Simulation summary

| crystal | symmetry | system | theory | remark | result |
|---|---|---|---|---|---|
| WVO4 (tungsten vanadium oxide) | Cmmm | - | r2SCAN meta-GGA | doubtful: it includes the strain energy of another functional's geometry | formation energy per atom -2.40 eV/atom |
| SnMoS4 (tin molybdenum sulfide) | P2/m | - | r2SCAN+rVV10 | - | electronic density of states near the Fermi level (within about 0.2 eV) 0.354 states/eV per atom |
| CdAlS2Cl | P2/m | - | DFT-LDA | - | ε_s 16.2 |
| Al2CS | R3m | -1% biaxial strain in the (0001) plane | DFT (PBE) | - | ε_s 11.2 |
| Sr2TiPbO6 (strontium titanium lead oxide) | P4/mmm | - | DFT (PBEsol) | - | average volume per atom 13.4 Å3/atom |
| InGaAlP3 | Imm2 | - | PET-OMAD-S (machine-learned potential) | - | shear modulus (VRH average) 36.37 GPa; Hill-averaged Young's modulus 93.85 GPa |
| MgNi2V2O8 (magnesium nickel vanadium oxide) | P21/c | - | r2SCAN meta-GGA | - | maximum spin magnetic moment on a single atom 1.660 Bohr magnetons |
| Sc5Al3N8 | Pm | -0.8% biaxial strain in the (001) plane | DFT (PBE) | - | unit cell dimension a 5.318 angstrom; b 3.065 angstrom; cell length c 10.24 angstrom; density 4.218 g cm⁻³; average nearest-neighbor distance ⟨d_NN⟩ 2.131 angstrom; d_min(Al–first shell) 2.036 angstrom |
| Li2Au3Cl6 (lithium gold chloride) | C2/m | - | DFT (PBE) | - | average volume per atom 24.8 Å3/atom |
| Pb3HfSn2O9 (lead hafnium tin oxide) | Cmmm | - | SevenNet-0 (machine-learned potential) | without LO-TO splitting | highest optical phonon frequency at Γ 770 cm⁻¹ |
| alpha-Mg | - | uniaxial strain ε = +1.5% along [11-20] | DFT (PBEsol) | - | avg. transverse strain ε_T -0.788 % |
| SbTe | Fm-3m | - | DFT (PBEsol) | - | formation energy per atom 0.00 eV/atom |